crystal  symmetry  method  E_f [eV/atom]
thallium orthosilicate  P2_13, no. 198  DFT-r2SCAN  -1.5